{"compound": "tetragonal (P42/nmc) Hf0.25Zr0.75O2 with Al on 6.25% of the cation sites and compensating vacancies on 1.56% of the O sites", "system": "stress-free, one quasi-random Zr23Hf7Al2O63 cell", "method": "DFT-PBEsol", "remark": "the same calculation in r2SCAN+rVV10 missed its lab check; the cell is held, and may deform if free", "mean static dielectric constant at fixed strain": 53.3, "lowest eigenvalue of the clamped static dielectric tensor": 20.2, "middle eigenvalue of the static dielectric tensor at fixed strain": 50.3, "maximum principal value of the clamped static dielectric tensor (constant strain)": 89.2}
{"compound": "polar orthorhombic (Pca21) HfO2 with Gd on 12.5% of the cation sites and compensating vacancies on 3.12% of the O sites", "system": "(111) film at 0% biaxial strain, one quasi-random Hf28Gd4O62 cell", "method": "DFT-PBEsol", "remark": "not checked against measurements", "mean static dielectric constant at fixed strain": 23.8, "static dielectric constant perpendicular to the film plane at constant strain": 23.1, "average ion-clamped dielectric constant ε∞": 5.00, "static dielectric tensor component ε11 at fixed strain, with 1 along the long axis a": 20.7, "b-axis static k value at fixed strain": 24.4, "clamped static relative permittivity along the polar axis c": 26.3}
{"compound": "8-formula-unit perovskite SrHfO₃ cell containing 2 In in place of Hf and 1 vacant O site", "system": "lowest-energy configuration found, zero stress, space group Pm, pseudocubic axes a ≤ b ≤ c, single-domain response at 0 K and constant strain", "method": "DFT (LDA)", "remark": "the same calculation in r2SCAN+rVV10 missed its lab check", "orientationally averaged static dielectric constant": 23.5, "static dielectric constant along a": 25.8, "zero-frequency dielectric constant for E ∥ b": 22.3, "static εr along c": 22.5}
{"compound": "tetragonal (P42/nmc) Hf₀.₂₅Zr₀.₇₅O₂ doped with 3.12 at.% Si (cation basis)", "system": "fully relaxed, single Zr₂₄Hf₇SiO₆₄ SQS", "method": "DFT-PBEsol", "remark": "the same calculation in r2SCAN+rVV10 missed its lab check", "mean static dielectric constant at fixed strain": 47.9, "lowest eigenvalue of the clamped static dielectric tensor": 21.1, "middle eigenvalue of the static dielectric tensor at fixed strain": 61.1, "maximum principal value of the clamped static dielectric tensor (constant strain)": 61.5}
{"compound": "rutile TiO₂ supercell (16 formula units) containing 2 interstitial H plus 1 Pb substituting for Ti", "system": "lowest-energy ordering found, stress-free lattice, symmetry P1, ideal rutile axes chosen so that a ≤ b, single domain, mechanically clamped response at 0 K", "method": "r2SCAN+rVV10 with PBEsol's Born charges and ε∞", "remark": "this method missed its lab check; the rutile cell can't hold a distortion that may lower it; undoped rutile TiO2 comes out much too soft", "orientationally averaged static dielectric constant": 130, "static dielectric constant along a": 116, "zero-frequency dielectric constant for E ∥ b": 109, "static εr along c": 166}
{"compound": "ZrO₂ in the monoclinic P21/c structure, Sr content 3.12% of cation sites, oxygen-vacancy content 1.56% compensating and 3.12% uncompensated, per oxygen site", "system": "fully relaxed, single Zr₃₁SrO₆₁ SQS", "method": "DFT-HSE06", "remark": "not checked against measurements", "mean static dielectric constant at fixed strain": 19.6, "average ion-clamped dielectric constant ε∞": 4.87, "lowest eigenvalue of the clamped static dielectric tensor": 16.5, "middle eigenvalue of the static dielectric tensor at fixed strain": 20.3, "maximum principal value of the clamped static dielectric tensor (constant strain)": 21.9}
{"compound": "ZrO₂:(Si,Ti) in the polar Pca2₁ phase, on 3.12% and 3.12% of cation sites respectively", "system": "fully relaxed, single Zr₃₀SiTiO₆₄ SQS", "method": "DFT-PBEsol", "remark": "the polar phase is strongly distorted; linear only in small fields", "mean static dielectric constant at fixed strain": 36.8, "static dielectric tensor component ε11 at fixed strain, with 1 along the long axis a": 21.6, "b-axis static k value at fixed strain": 35.4, "clamped static relative permittivity along the polar axis c": 53.3}
{"compound": "perovskite SrZrO₃ with 1 Sr replaced by Na and 1 O by F in a supercell of 8 formula units", "system": "lowest-energy configuration found, zero stress, space group Pm, pseudocubic axes a ≤ b ≤ c, single-domain response at 0 K and constant strain", "method": "DFT (LDA)", "remark": "the same calculation in r2SCAN+rVV10 missed its lab check; the cell is polar, so this may be a frozen ferroelectric's response", "orientationally averaged static dielectric constant": 31.2, "static dielectric constant along a": 32.8, "zero-frequency dielectric constant for E ∥ b": 29.9, "static εr along c": 30.9}